A neutral Cr monovacancy in MnCr2TeO8 (Cmmm) (vs. pure elements, 24 atoms/cell) was studied in PBEsol (remark: not the ground state), where its ΔEf equals 5.32 eV.